Simulation summary

niccolite (NiAs) by WC => DOS within ~0.2 eV of EF 0.568 states/eV per atom
Ta3InC (Pm-3m) by PET-OMAD-S (machine-learned potential) => bulk modulus K 202 GPa
rock-salt SrSe (Fm-3m) by PBEsol => mean phonon thermal conductivity κph at a temperature of 300 K 14.89 W/m·K, directionally averaged lattice thermal conductivity at 300 K without isotope scattering 15.84 W/m·K
Hf₂TiC₃ (Immm) by r2SCAN => calculated Eg 0.00 eV